{"formula": "ScAl7N8", "sg": "Cm", "case": "Ba on Sc's site, an ordered alloy", "xc": "r²SCAN", "shortest Ba–N bond length, q = -1 [angstrom]": 2.36, "displacement of Ba from the lattice site in charge state -1 [angstrom]": 0.21}